Computed values

With PBE, we obtain for a sheet of ordered WSe₁.₅S₀.₅ an ionization potential of 5.21 eV.